Simulation summary

DFT (r2SCAN) gives molybdenum sulfoselenide (space group Pnnm) a shear modulus of 27 GPa and a Young's modulus of 65 GPa.

DFT (PBEsol) gives the tantalum tungsten arsenide Ta2W9As (space group P4/nmm) an energy of formation of -0.05 eV/atom.

DFT (r2SCAN) gives KCr3Ir2S8 (space group C2/m) an energy of formation of -0.92 eV/atom.

HSEsol gives CuMg30BSe32 (space group C2) a net moment of 0.00 μB/atom.

DFT (r2SCAN) predicts that the (101) surface of Sr3TiO5 (space group P4/ncc) has an adsorption energy of whole CH4 in r2SCAN of -0.23 eV.

DFT (r2SCAN) gives Zr2GeO6 (023) (space group C2/c) a surface energy of 1.35 J/m2.

DFT (r2SCAN) predicts that ScIr7 intermetallic (space group Fm-3m) has a shear modulus of 201 GPa and a Young's modulus of 499 GPa.

DFT (r2SCAN) predicts that BiCuS2 (space group P3m1) has a net moment of 0.00 μB/atom.

DFT (r2SCAN) predicts that the sodium platinum silicide NaPt4Si3 (space group P4/mmm) has a shear modulus of 52 GPa and a Young's modulus of 140 GPa.

DFT (r2SCAN) predicts that V6WRu intermetallic (space group I4/mmm) has a net moment of 0.00 μB/atom.

learned potential, on a structure that it relaxed and DFT didn't predicts that thiospinel CuTi2S4 (100) has an adsorption energy of H by a learned potential, on a structure that it relaxed and DFT didn't of 0.20 eV, an adsorption energy of OH by a learned potential, on a structure that it relaxed and DFT didn't of -0.36 eV and an adsorption energy of H less that of OH by a learned potential, on a structure that it relaxed and DFT didn't of 0.56 eV.

DFT (r2SCAN) gives the (01-1) surface of Ag15CuCd8Ge8Se32 (space group P1) (remark: perhaps lowered by a distortion) a surface energy of 0.34 J/m2.